Calculated properties

Within B3LYP-D4/C-PCM, the aqueous reaction between the HF₂⁻ anion and Ge(OH)₃-Cl that breaks the Ge–Cl bond (associative attack at 1 molar etchant, with 3 more water molecules included explicitly) (remark: this method missed its lab check) is found to have a ΔG at 25 °C from the lower to the upper of the two points defining the ωB97M-V barrier of 23.7 kJ/mol.
Within r2SCAN+rVV10, the RuO₂/GaN/RuO₂ stack in short circuit ((0001)-oriented wurtzite film, O-terminated (101) electrodes) (monodomain film of 8 cation layers, rutile RuO₂ electrodes strained to the film lattice) (remark: not checked against measurements) is found to have a mean cation–anion relative polar displacement along the plane normal in the bulk of 0.64 Å.
Within RPBE-D3//r2SCAN+rVV10, SiH₂Cl₂ on fluorinated TiO₂(101) (anatase) carrying 5.2 terminal F and 5.2 bridging F per square nanometre (undissociated, 0.86 molecules/nm²) (remark: not checked against measurements) is found to have an electronic adsorption energy ΔE_ads, exothermic negative of -0.33 eV.
A B atom (in BCl2; bonded to 2 Cl, and to O of the surface) of the adsorbed product of the step O-H* + BCl3 → O-BCl2* + HCl on Ge(100)-(2×1) with one OH and one H coadsorbed on each dimer in a non-alternating arrangement along the row (coverage 0.78 × 10¹⁴ cm⁻²) was studied in r2SCAN on r2SCAN+rVV10 geometries (remark: the product may have lower forms; less sure, as electrons probably drifted into a level that the hole pulls down), where its final-state partial charge on B from Bader analysis, including the charge of the core hole equals 1.16 e and its Bader electrons gained by the adsorbate upon core-hole creation (overestimates the charge transfer) equals 0.64.
A tin-for-hafnium substitution next to a carbon-for-oxygen substitution (Sn_{Hf}–C_{O}) in baddeleyite-type HfO₂ (charge +4, at a 3-fold site of O, C1 symmetry, atom: the defect's C, with 3 O and 1 Hf as neighbours) was studied in r2SCAN, where its highest local vibrational mode (LVM) frequency with only this atom allowed to move equals 1315 cm⁻¹, its single-atom vibrational frequency along the axis of intermediate stiffness with all other atoms frozen equals 1171 cm⁻¹ and its lowest vibrational wavenumber from the single-atom partial Hessian (all other atoms frozen) equals 688 cm⁻¹.
An O atom (bonded to 1 In and 2 Ga; 3.02 Å from the defect) at an O vacancy (charge 0; the missing O was bonded to 1 Ga and 2 Zn; nearest metals Zn at 1.6 Å, Ga at 1.6 Å, Zn at 2.2 Å, Zn at 2.6 Å and Ga at 3.3 Å) in a-InGaZnO (In:Ga:Zn = 1:3:6) was studied in r2SCAN (remark: not checked against measurements; a learned potential made the glass; with the core hole its sign may differ), where its initial-state O 1s core-level shift (CLS) from the mean O binding energy in the defect-free film equals 0.26 eV and its initial-state O 1s core-level shift (CLS) from the same atom's binding energy in the pristine structure equals -0.29 eV.
Within LC-ωPBE-D3(BJ)/SMD//B3LYP-D4, the aqueous cleavage of the In-O bond of [In(OH)3-OSi(OH)3]⁻ (a cluster model of a silicate of In) by F⁻ (3 additional explicit water molecules, 1 M etchant, pathway in which the metal first binds the incoming group) (remark: this method missed its lab check; continuum solvation is poor at so high a charge; includes the metal's uptake of water; the metal may hold too few waters; forms with a further bridge, which can be much lower, were left out) is found to have a product-complex free energy at 25 °C, referenced to the free reactants of 29.9 kJ/mol.
A lithium-for-gallium substitution (Li_{Ga}) in β-Ga₂O₃ (minimum-energy configuration at every charge state) was studied in r2SCAN (remark: its two charges lie on unlike sites or axes; not checked against measurements), where its (1-/2-) level relative to the valence band maximum equals 0.83 eV, its pressure coefficient of the energy separation from the VBM up to the (-1/-2) level equals 14 meV/GPa and its d[EC − ε(-1/-2)]/dP equals 31 meV/GPa.
An O atom (of a hydroxyl; neighbours Zn at 2.03 Å (which has 4 O), Zn at 2.04 Å (4 O), Zn at 2.09 Å (4 O); H at 1.003 Å; 1.0 Å from the defect) at interstitial H (charge +1; as a hydroxyl; nearest metals Zn at 2.3 Å, Zn at 2.4 Å, Zn at 2.4 Å, Zn at 2.6 Å and Zn at 2.6 Å) in a-InZnO (In:Zn = 1:3) was studied in HSE06 ΔSCF on r2SCAN geometries (remark: a learned potential made the glass; without the cell's charged background, about 0.2 eV higher per unit of positive charge), where its O 1s core-level binding energy shift relative to the O average in the defect-free film equals 1.40 eV.
An In atom (with a share of the trapped electrons; neighbours O at 2.03, 2.11 and 2.18 Å; nearest metal In at 2.72 Å; 3.72 Å from the defect) at interstitial H (charge -1; as a hydroxyl; nearest metals Zn at 2.6 Å, Zn at 2.6 Å, In at 2.7 Å, Ga at 2.8 Å and Ga at 3.1 Å) in a-InGaZnO₄ at a low density of 4.75 g/cm³ was studied in r2SCAN (remark: not checked against measurements; a learned potential made the glass; metals trap two of the electrons, and in HSE06 such forms are almost never as stable as charge +1; without the cell's charged background, about 0.2 eV higher per unit of positive charge; with the core hole its sign may differ), where its initial-state In 1s core-level shift (CLS) from the mean In binding energy in the defect-free film equals 0.22 eV and its initial-state In 1s core-level shift (CLS) from the same atom's binding energy in the pristine structure equals -0.10 eV.
the InCl₂(CO)⁻ + Cl dissociation channel of isolated InCl₃(CO)⁻ was studied in ωB97M-V//ωB97X-D3(BJ) (remark: not checked against measurements; the ion is at best metastable), where its dissociation energy D_0 equals 2.59 eV.
Within LAK on r2SCAN geometries, an O atom (bonded to 3 In; 3.94 Å from the defect) at interstitial H (charge -1; as H on metal; nearest metals In at 1.9 Å, In at 2.0 Å, In at 2.9 Å, In at 3.1 Å and In at 3.1 Å) in a-In₂O₃ (remark: such values missed their lab check; a learned potential made the glass; usually not the lowest form at this charge) is found to have a ¹⁷O NMR quadrupolar coupling parameter C_Q of 4.83 MHz.
Within LC-ωPBE-D3(BJ)/SMD//B3LYP-D4, Si–C scission (cluster: Si(OH)₂F-CH₃, model for: low-k OSG, etchant: aq. OH⁻) (associative attack at 1 molar etchant, with 3 more water molecules included explicitly) (remark: this method missed its lab check) is found to have a relative Gibbs energy of the pre-reactive complex (25 °C, separated reactants as zero) of -8.0 kJ/mol, a Gibbs energy of activation for TS1 measured from the separated reactants (Si-O formation and H transfer, 25 °C) of 45.3 kJ/mol, a ΔG(separated reactants → intermediate adduct) at 25 °C of 9.3 kJ/mol, a ΔG(25 °C) for separated reactants → TS2 (2 H transfers accompanying Si–C cleavage) of 136.5 kJ/mol and a product-complex free energy at 25 °C, referenced to the free reactants of -99.1 kJ/mol.
One impact of a neutral 35 eV Ar atom on bare W(110) (incident along the normal, aimed at a point 0.1 Å from the highest W atom, on a line that passes 0.10 Å from W at the top and 1.48 Å from W 2.1 Å below the top, slab at 0 K, depths below the host's highest atom, negative above it) was studied in r2SCAN molecular dynamics (remark: one trajectory, not a mean), where its potential energy gain after 1 fs equals -0.03 eV, its potential energy gain after 6 fs equals -0.03 eV, its potential energy gain after 11 fs equals 0.09 eV, its potential energy gain after 16 fs equals 0.95 eV, its potential energy gain after 21.3 fs equals 10.96 eV and its potential energy gain after 26.1 fs equals 29.46 eV.
Within r2SCAN+rVV10//rev-vdW-DF2, the reaction CoCp2* → Co(Cp)* + (Cp)* on Co(0001) (remark: this method puts whole depositions too far uphill) is found to have a ΔE of reaction with adsorbates at infinite separation of -1.70 eV.
electron-impact ion-pair formation from gas-phase SnF(OH)₃ yielding SnF(OH)₂⁺ and OH⁻ was studied in PBE0-D3(BJ)//ωB97X-D3(BJ) (remark: not checked against measurements), where its thermodynamic energy threshold E_thr at 0 K equals 10.66 eV.
Within BEEF-vdW on rescaled rev-vdW-DF2 geometries, the Mg_Al defect in the topmost plane of the Al-terminated (110) surface of Al₃Ti (remark: the same calculation in rev-vdW-DF2 missed its lab check on pure metals) is found to have a ΔE_sub (Mg from Mg(s), Al to Al(s)) of 0.35 eV and a solute segregation energy (zero at the corresponding site 5.4 Å deep, negative where this site is more stable) of -0.78 eV.
Y-doped wurtzite GaN with Y on 8.33% of cation sites ((0001) film, +2% biaxial strain, Ga₄₄Y₄N₄₈ SQS cell, homogeneous polarization switching via the h-BN-like structure) was studied in PBEsol (remark: the same calculation in r2SCAN+rVV10 missed its lab check; real films switch at far lower fields), where its intrinsic coercive field from max. dE/dP along the path, forward switching equals 32.4 MV/cm and its intrinsic coercive field for backward switching, from the steepest slope of the energy path equals 32.4 MV/cm.
the reaction SiH2I* → SiH2* + I* on Ni/Si-terminated NiSi(111) was studied in r2SCAN+rVV10//rev-vdW-DF2 (remark: not checked against measurements), where its ΔE of reaction with adsorbates at infinite separation equals -0.65 eV.
Within r2SCAN, La/Si co-doped ZrO₂ (6.25/3.12 cat.%, antipolar o-phase, Pbca) with 1.56% of its O sites vacant for charge balance (stress-free, Zr₂₉La₂SiO₆₃ SQS supercell, one configuration) (remark: not checked against measurements) is found to have a total energy relative to the ferroelectric orthorhombic phase (Pca21) of 1.5 meV per formula unit.
H₃PO₄-mediated Ge–O cleavage of Ge(OH)₂F-OSiH₃ in water (cluster model for the oxide of SiGe) (3 additional explicit waters, etchant concentration 1 mol/L, associative mechanism, alternative to the lowest-energy path located) was studied in r2SCAN-D4/SMD//B3LYP-D4 (remark: this method missed its lab check), where its free energy of activation ΔG_act (25 °C, max. rise from reactants or any prior minimum) equals 53.3 kJ/mol.
solid Ru(C16H36Si4)(CO)3 (C16H36Si4 has SMILES C[Si](C)(C)C1=C([Si](C)(C)C)C([Si](C)(C)C)=C1[Si](C)(C)C) (molecular crystal, space group P21/c, 4 formula units per primitive cell) was studied in PBE0-D4//rev-vdW-DF2 (remark: the same calculation in rev-vdW-DF2 missed its lab check on differences between like compounds), where its static sublimation energy without vibrational contributions equals 110.5 kJ/mol, its Δ_subH at 298 K (approximated by static Δ_subE − 2RT) equals 105.5 kJ/mol and its D4 dispersion contribution to the static sublimation energy equals 134.7 kJ/mol.
Within transition-state theory with Eckart tunneling on ωB97M-V//ωB97X-D3(BJ), the gas-phase oxidative addition IrCp(CO) + H2O → IrHCp(OH)(CO) (remark: this method missed its lab check on rates; needs a change of spin, so may be far slower; overstated, as the saddle lies below the reactants; may be far slower at low pressure; strong spin-orbit coupling is left out) is found to have a log10 P_rxn (per collision, singlet channel, T = 100 °C, high-pressure limit) of -1.9, a log10 P_rxn (per collision, singlet channel, T = 200 °C, high-pressure limit) of -2.6, a log10 P_rxn (per collision, singlet channel, T = 300 °C, high-pressure limit) of -3.0 and a log10 P_rxn (per collision, singlet channel, T = 400 °C, high-pressure limit) of -3.2.
Within a collision-limit estimate on r2SCAN-D4//PBE0-D3(BJ), the gas-phase reaction AgI → Ag + I (remark: not checked against measurements) is found to have a log10 k∞ (s⁻¹), upper bound, 200 °C of -11.4, a log10 k∞ (s⁻¹), upper bound, 300 °C of -6.9 and a log10 k∞ (s⁻¹), upper bound, 400 °C of -3.8.
Within r2SCAN-D4//PBE0-D3(BJ), the gas-phase reaction YCp2Cl → YCp2 + Cl (remark: not checked against measurements) is found to have a ΔH_diss(298 K) of the bond of 534.6 kJ/mol.
Within RPA@PBEsol//r2SCAN+rVV10, pyridine adsorbed on bare monoclinic ZrO2(-111) (coverage 0.75 per nm², intact) (remark: not checked against measurements) is found to have an electronic adsorption energy ΔE_ads, exothermic negative of -1.31 eV.
Within PBE0-D3(BJ)//ωB97X-D3(BJ), electron-impact ion-pair formation from gas-phase W(OH) giving W⁺ + OH⁻ (remark: not checked against measurements; a ground state's spin is unsure) is found to have a thermodynamic energy threshold E_thr at 0 K of 10.31 eV.
Within r2SCAN+rVV10, one rhenium atom on free-standing graphene with a six-atom hole (one ring) whose 6 rim atoms each carry one fluorine atom (remark: this method missed its lab check; a lower state that displaces an atom of the sheet isn't counted) is found to have a relative energy of the deepest site (zero: Re atom in its bulk) of 7.09 eV and an energy at the most stable site relative to an adatom on the pristine sheet of -0.71 eV.
An O atom (bonded to 2 In and 2 Zn; to 1 In, 1 Ga and 2 Zn without the defect; 3.32 Å from the defect) at interstitial H (charge -1; as a hydroxyl; nearest metals Ga at 2.5 Å, In at 2.5 Å, In at 2.6 Å, In at 2.7 Å and Zn at 2.8 Å) in amorphous In-Ga-Zn oxide (In:Ga:Zn = 1:1:4) was studied in r2SCAN (remark: such values missed their lab check; a learned potential made the glass; it may ionize in a larger cell; metals trap two of the electrons, and in HSE06 such forms are almost never as stable as charge +1; includes a lasting rearrangement of the glass), where its ¹⁷O NMR quadrupolar coupling parameter C_Q equals 1.92 MHz and its quadrupole asymmetry parameter η equals 0.44.
Cl substituting for one Al atom in the top layer of Al/Ru-terminated RuAl(110) (Cl shifts off the site during geometry optimization) was studied in BEEF-vdW on rescaled rev-vdW-DF2 geometries (remark: the same calculation in rev-vdW-DF2 missed its lab check on pure metals), where its substitution energy of Cl for Al (Cl referenced to gas-phase HCl minus ½ H₂, Al to solid Al) equals 1.50 eV and its solute segregation energy (zero at the corresponding site 4.2 Å deep, negative where this site is more stable) equals -3.65 eV.
Within ωB97M-V//ωB97X-D3(BJ), the gas-phase dissociative ionization e⁻ + InHMeCl → InHMe + Cl⁺ + 2 e⁻ (remark: not checked against measurements) is found to have a thermodynamic energy threshold E_thr at 0 K of 17.28 eV.
Within r2SCAN ΔSCF on r2SCAN+rVV10 geometries, a C atom (in a molecule with no bond to the surface; bonded to 2 H, C and Ga; one of 3 alike) of intact adsorbed GaEt3 on amorphous SiO₂ bearing 4.1 silicon-bound CH₃ groups per square nanometer (coverage 0.69 × 10¹⁴ cm⁻²) (remark: its lab check passed, but had no case like this; one small patch, and a learned potential made the glass) is found to have a binding energy Eb of the carbon 1s level with respect to the vacuum level of the surface without adsorbates (calibrated to one measured line) of 288.12 eV.